Computed values

wurtzite zinc(II) oxide, point defect As_Zn, charge +2, spin 1/2, about C3v symmetry, nucleus: Zn with 4 O at 1.96 to 1.99 Å, 5.63 Å from the atom with the most spin, mean of 3 alike by DD-PBE0 on HSE06 geometries (remark: this charge is never the stable one; the sign means little, as η is near 1) → quadrupole coupling constant of ⁶⁷Zn -4.29 MHz